Simulation summary

Formula	Space group	Method	Result
RbNiIO₆	P312	r²SCAN shifted to the HSE06 gap	refractive index perpendicular to the c axis at 589 nm 2.26; index of refraction along c at a wavelength of 589 nm 1.92
Cs2CuPuI6	C2/m	r²SCAN+rVV10 shifted to the HSE06 gap	index of refraction at 589 nm approximately perpendicular to the bc-plane 1.99; real part of the refractive index for E ∥ b at 589 nm 2.00; n(589 nm) at 6° from c 2.08
Na2CaPbCl6	R3	r²SCAN shifted to the HSE06 gap with spin–orbit coupling	refractive index perpendicular to the c axis at 589 nm 1.83; index of refraction along c at a wavelength of 589 nm 1.81
K₂Tb₂US₆	C2/m	r²SCAN+rVV10 shifted to the HSE06 gap	refractive index along c* at a wavelength of 589 nm 2.01; index of refraction for a-polarized light (589 nm) 2.19; real part of the refractive index for E ∥ b at 589 nm 2.20